Calculated properties

When rhombohedral ordered LiTa0.5Nb0.5O3 (R-3) is calculated with DFT (PBE), the mh* (harmonic average over directions) is 1.852 m₀.
When orthorhombic Hf2TiSiO8 (Imm2) is calculated with r2SCAN+rVV10, the mh* (harmonic average over directions) is 1.761 m₀.